rev-vdW-DF2 gives hexagonal WMoS4 in P-6m2, No. 187 a B0 of 59 GPa.